{"formula": "SrW2O6", "sg": "Pnma", "xc": "hybrid DFT (HSE06)", "calculated band gap [eV]": 0.00}